Within PET-MAD-S 1.6 (machine-learned potential), SnSiP2 (I-42d) (remark: without LO-TO splitting) is found to have a highest-frequency Γ mode without LO–TO splitting of 484 cm^-1. Within DFT-LDA, Li$_4$HF$_3$ (No. 221) (uniaxial ε_[111] = +1.5%, ε$_⊥$ = 0) (remark: doubtful) is found to have an electron band mass of 1.30 m₀. Sr$_3$Mg$_2$P$_4$ (No. 12) (-1% (100) biaxial strain) was studied in r²SCAN, where its energy difference ΔE with respect to the unstrained lattice equals 2.047 meV/atom and its mean in-plane stress (negative in compression) equals -1.292 GPa. Fe$_5$Co$_2$Pt (No. 160) (+3% (0001) biaxial strain) was studied in HSE, where its average volume per atom equals 13.3 Å3/atom. Within GGA-PBEsol, YbSe (Pm-3m) (remark: without LO-TO splitting) is found to have a highest-frequency Γ mode without LO–TO splitting of 86 cm^-1. Within r²SCAN, La$_4$ZrN$_5$ (No. 87) is found to have a computed E$_{gap}$ of 0.00 eV. Sr$_2$FeAsO$_6$ (No. 87) (FM ordering) was studied in GGA-PBEsol, where its magnetic moment per atom equals 0.50 μB/atom. C6H4Br2S (P21/c) (at 0.5 GPa) was studied in r2SCAN+D4, where its computed E$_{gap}$ equals 2.87 eV. Within GGA-PBEsol, MoPt$_5$Cu$_4$ (No. 123) is found to have a N(E) within ~0.2 eV of E$_F$ of 0.781 states/eV per atom, an isotropic shear modulus μ (Hill approximation) of 91.14 GPa, a Young's modulus E in the Hill approximation of 242.3 GPa, an elastic constant C$_{11}$ of 392.2 GPa, an elastic constant C$_{12}$ of 141.0 GPa and an elastic constant C$_{13}$ of 199.9 GPa. Na$_2$ZnSnTe$_4$ (No. 82) was studied in PET-OMat-S (machine-learned potential) (remark: without LO-TO splitting), where its highest-frequency Γ mode without LO–TO splitting equals 176 cm^-1. Within r2SCAN+rVV10, VHf$_2$Se$_6$ (No. 162) is found to have an average volume per atom of 23.7 Å3/atom. InSbS$_4$ (No. 2) was studied in GGA-PBEsol, where its average volume per atom equals 22.4 Å3/atom. Within r²SCAN, Pt$_7$Ni$_4$ (No. 2) is found to have a magnetic moment per atom of 0.55 μB/atom. Within r²SCAN, CoNiP (No. 129) ((100) in-plane biaxial strain of +3%, no out-of-plane cell relaxation) is found to have an average nearest-neighbor distance of 2.183 angstrom, a shortest Ni–neighbor distance in the first coordination shell of 2.272 angstrom and a distance from Ni to its farthest first-shell neighbor of 2.409 angstrom. Within LAK, Mg$_2$La$_3$AlO$_8$ (No. 38) is found to have an electron band mass of 0.69 m₀. Ag6Pd (R-3) was studied in EAM (force field), where its elastic constant C$_{44}$ equals 28.44 GPa, its ν (Hill average) equals 0.357, its longitudinal sound velocity v$_l$ (polycrystalline) equals 3.749 km s⁻¹, its polycrystalline transverse sound velocity equals 1.766 km s⁻¹ and its Debye temperature (elastic) equals 231.6 K. Within GGA-PBEsol, Fe$_2$Co$_9$Cu (No. 123) is found to have a magnetic moment per atom of 1.65 μB/atom. Within PBEsol+D3, CsKMgPb (Ama2) (remark: doubtful: it includes the strain energy of another functional's geometry) is found to have an energy relative to the P21/m phase of 6.92 meV/atom. Within GGA-PBEsol, CsRb$_2$IrO$_4$ (No. 119) is found to have an average volume per atom of 20.5 Å3/atom. Within SevenNet-0 (machine-learned potential), LaCo12B6 (R-3m) is found to have a formation energy per atom of -0.38 eV/atom. Ru$_2$Mo$_2$Si$_3$Ge (No. 99) was studied in PET-OMat-S (machine-learned potential), where its formation energy per atom equals -0.27 eV/atom. CdSnO$_2$ (No. 31) was studied in WC, where its computed E$_{gap}$ equals 0.00 eV. Within PET-OMAD-S (machine-learned potential), Ti4AlC2S (P-6m2) is found to have a wavenumber of the lowest-lying optical phonon at the Brillouin zone centre (negative if imaginary) of 128.0 cm^-1. Within r²SCAN, CrFe$_5$Zn$_2$ (No. 139) (remark: doubtful: it relaxed to a cell whose proportions differ from the given one's by over 8%) is found to have a magnetic moment per atom of 1.20 μB/atom. Within HSE, Na$_2$MnF$_6$ (No. 162) (opposite spins on successive (0001) layers) is found to have a magnetic moment per atom of 0.00 μB/atom. Ti$_5$Co$_4$Pt (No. 123) was studied in GGA-PBEsol, where its theoretical density equals 8.482 g cm⁻³, its average nearest-neighbor distance equals 2.550 angstrom, its lattice constant a equals 2.879 angstrom, its lattice parameter c equals 15.83 angstrom and its avg. NN distance at the Pt site (14 neighbors) equals 2.897 angstrom. Within HSE06+D3(BJ), MgGe2ZnO4 (Pmm2) (remark: doubtful: it includes the strain energy of another functional's geometry) is found to have a formation energy per atom of -1.38 eV/atom. Hf4TeSe3 (C2) (+1.6% biaxial strain in the (010) plane, other dimensions held) was studied in SCAN+rVV10, where its computed E$_{gap}$ equals 0.00 eV. CaMg$_2$Ag$_4$ (No. 139) was studied in HSE, where its computed E$_{gap}$ equals 0.00 eV. Cs2InH5 (P4/mmm) was studied in r²SCAN, where its formation energy per atom equals -0.17 eV/atom. Within SevenNet-0 (machine-learned potential), Pt$_5$Pd$_7$ (No. 8) is found to have a wavenumber of the lowest-lying optical phonon at the Brillouin zone centre (negative if imaginary) of 63.55 cm^-1. Within GGA-PBEsol, HgCuSSe (No. 156) is found to have a formation energy per atom of -0.11 eV/atom.